Calculated properties

## tetragonal Ag2ZnPbS4 (silver zinc lead sulfide) in I-4, #82
r2SCAN+rVV10 results
cell volume per atom: 23.3 Å³/atom

## tetragonal Nb2N (niobium subnitride) in P4_2/mnm, #136
DFT-LDA results
cell volume per atom: 13.2 Å³/atom

## monoclinic Al2GaIn3P4As2 in Cm, #8
DFT (r2SCAN) results
average distance from Ga to its 4 nearest neighbors: 2.411 Å
average distance from In to its 4 nearest neighbors: 2.570 Å

## monoclinic MgV2O6 (magnesium metavanadate) in C2/m, #12
DFT (r2SCAN) results
static εr: 11.2

## cubic NbFe2In intermetallic in Fm-3m, #225
hybrid DFT (HSE06) results
calculated smallest direct gap: 1.695 eV

## cubic MnCo intermetallic in Pm-3m, #221, (110) plane strained biaxially by +3.6%
MEAM (force field) results
strain energy: 22.00 meV atom⁻¹
average in-plane stress (σxx + σyy)/2 (tensile > 0): 7.994 GPa

## tetragonal Bi3S3O2 in I4/mmm, #139, under uniaxial strain of -3% in the [100] direction
PET-OMAD-S+D3(BJ) (machine-learned potential) results
lowest ω_opt(Γ) (< 0 if imaginary): 12.18 cm^-1

## rhombohedral K3RbBeSb2 (potassium rubidium beryllium antimonide) in R3m, #160
LDA+SOC results
electron effective mass m*: 0.24 m_0